First-principles data

## non-crystalline In–Ga–Zn oxide with [In]:[Ga]:[Zn] = 3:2:1, Ga atom (bonded to 4 O; 3.72 Å from the defect) at interstitial H (charge +1; as a hydroxyl; nearest metals In at 2.3 Å, In at 2.5 Å, In at 2.6 Å, Zn at 2.7 Å and In at 2.8 Å)
r2SCAN results
remark: such values missed their lab check; a learned potential made the glass
quadrupole interaction constant C_Q of the ⁷¹Ga nucleus: 15.5 MHz
asymmetry η$_Q$ of the quadrupole coupling tensor: 0.57

## amorphous ternary oxide containing indium and zinc in a mole ratio of 1 to 1, In atom (bonded to 4 O; to 5 O without the defect; 2.71 Å from the defect) at an O vacancy (charge +2; the missing O was bonded to 4 In; nearest metals In at 2.6 Å, In at 2.7 Å, In at 2.7 Å, In at 2.8 Å and Zn at 3.4 Å)
LAK on r²SCAN geometries results
remark: such values missed their lab check, which had only other elements; a learned potential made the glass; includes a lasting rearrangement of the glass
¹¹⁵In NQCC (C_Q): -181 MHz